Calculated properties

(100)-oriented Ba3Pd7In2 surface in C2/m, d_slab = 14.0 Å | r2SCAN meta-GGA | density of states within about 0.2 eV of the Fermi level 0.476 states/eV per atom
(100)-oriented Ba2Mg6In surface in C2/m, d_slab = 21.2 Å | DFT (PBEsol) (remark: doubtful) | density of states within about 0.2 eV of the Fermi level 0.669 states/eV per atom
(101)-oriented BaNiAuP surface in P4/nmm, d_slab = 11.0 Å | r2SCAN+SOC | density of states within about 0.2 eV of the Fermi level 0.537 states/eV per atom
CaPdAuGa2, (100) slab, around 8 Å in thickness, indices relative to the ordered structure's axes, outermost Au exchanged for Cd | vdW-DF3-opt1 | density of states within about 0.2 eV of the Fermi level 0.575 states/eV per atom
AuCuSn3 in P-1 | MVS | density of states within about 0.2 eV of the Fermi level 0.405 states/eV per atom
Ta2Se in P4/nmm, sheet, 3 layers | r2SCAN+D3(BJ)+SOC | density of states within about 0.2 eV of the Fermi level 0.591 states/eV per atom
VNi2Ge, (010) slab, around 8 Å in thickness, indices relative to the ordered structure's axes, outermost Ni exchanged for Co | r2SCAN meta-GGA | density of states within about 0.2 eV of the Fermi level 0.908 states/eV per atom
(001)-oriented V11Ru surface in Immm, d_slab = 18.7 Å | r2SCAN meta-GGA | density of states within about 0.2 eV of the Fermi level 1.247 states/eV per atom